First-principles data

HSE gives trigonal HgCdBeSe₃ [P3m1, #156] a theoretical band gap of 1.23 eV.

PBEsol+U+SOC gives Li3UO4 [Pmmm] a theoretical band gap of 1.71 eV.